amorphous In-Ga-O with In:Ga = 2:1, O atom (of a hydroxyl; neighbours Ga at 1.91 Å (which has 4 O), Ga at 1.95 Å (5 O); H at 1.016 Å; 1.02 Å from the defect) at interstitial H (charge +1; as a hydroxyl; nearest metals Ga at 2.3 Å, Ga at 2.5 Å, In at 2.7 Å, In at 3.1 Å and In at 3.3 Å); LAK with a full core hole on r2SCAN geometries (remark: such values missed their lab check; a learned potential made the glass; includes a lasting rearrangement of the glass); defect-induced shift of the same atom's O K-edge onset: 1.45 eV; O K-edge XANES centroid shift (same atom, with defect minus without): 1.47 eV
adsorbed N monomer on ML 1T-ZrS2; r2SCAN+rVV10 (remark: not checked against measurements; the adatom is metastable, as it's lower once it enters or rearranges the surface); adatom adsorption energy, E_ads = E(slab+atom) − E(slab) − E(atom): -1.840 eV